DFT results

compound  space group  case  method  elastic constant C33 [GPa]  elastic constant C44 [GPa]  ν_VRH  vL (polycrystal) [km s⁻¹]  polycrystalline transverse sound velocity [km s⁻¹]  ΘD (elastic) [K]
cadmium gallium bismuth oxide (Cd₂GaBiO₆)  R3, no. 146  using the Mg₂GaBiO₆ cell parameters  DFT-PBEsol  258.0  71.12  0.374  6.102  2.737  413.2
Co₄CdIn₃ intermetallic  P4/mmm, no. 123  using the Co₄ZnIn₃ cell parameters  DFT-PBEsol  262.7  117.9  0.321  5.343  2.744  382.4